Calculated properties

CaBi2SiO6 in R3 was studied in LDA, where its directionally averaged hole effective mass (harmonic mean) equals 1.531 m_e.